DFT-r2SCAN run on Pb2Zn2STe2Se (Pm) (remark: doubtful) finished: directional harmonic mean hole mass ⟨1/mh*⟩⁻¹ = 0.739 m_e
optB86b-vdW run on I₈BrCl₃ (P1, triclinic) (remark: doubtful) finished: directional harmonic mean hole mass ⟨1/mh*⟩⁻¹ = 0.832 m_e
DFT-PBEsol run on AgGeSeF (P4/nmm, tetragonal) finished: directional harmonic mean hole mass ⟨1/mh*⟩⁻¹ = 0.344 m_e
DFT (LDA) run on MgPb4Te4Se (C2/m) finished: directional harmonic mean hole mass ⟨1/mh*⟩⁻¹ = 0.121 m_e
DFT-PBEsol run on SrGeP₂ (I4̄2d, tetragonal) finished: directional harmonic mean hole mass ⟨1/mh*⟩⁻¹ = 0.298 m_e, GH = 15.50 GPa, Young's modulus (Voigt–Reuss–Hill average) = 42.30 GPa, C11 = 123.3 GPa, C12 = 54.22 GPa
SOGGA run on Ga₂Al₄P₃As₃ (P4̄m2, tetragonal) finished: directional harmonic mean hole mass ⟨1/mh*⟩⁻¹ = 0.256 m_e
DFT-PBEsol run on Cd2HgZnTe4 (Pm) (remark: doubtful: the gap is so narrow that the bands may be inverted) finished: directional harmonic mean hole mass ⟨1/mh*⟩⁻¹ = 0.064 m_e
DFT-r2SCAN run on RbNaPtH₂ (R3m, rhombohedral) (remark: doubtful: two programs disagree under PBEsol) finished: directional harmonic mean hole mass ⟨1/mh*⟩⁻¹ = 6.269 m_e
DFT-PBEsol run on Cs₂LiIrCl₆ (Fm3̄m, cubic) finished: directional harmonic mean hole mass ⟨1/mh*⟩⁻¹ = 2.342 m_e, GH = 11.62 GPa, Young's modulus (Voigt–Reuss–Hill average) = 30.23 GPa, ν (Hill average) = 0.301, polycrystalline longitudinal elastic wave velocity vl = 3.003 km s⁻¹
DFT-r2SCAN run on CdHg₂BeTe₄ (I4̄, tetragonal) finished: directional harmonic mean hole mass ⟨1/mh*⟩⁻¹ = 0.161 m_e
DFT-PBEsol run on RbKBaSnI6 (R3) finished: directional harmonic mean hole mass ⟨1/mh*⟩⁻¹ = 1.200 m_e, GH = 3.68 GPa, Young's modulus (Voigt–Reuss–Hill average) = 10.16 GPa, C11 = 21.65 GPa, C12 = 14.60 GPa, C13 = 12.02 GPa
DFT (LDA) run on Ca3CdF4Cl4 (Pm) (remark: doubtful) finished: directional harmonic mean hole mass ⟨1/mh*⟩⁻¹ = 1.934 m_e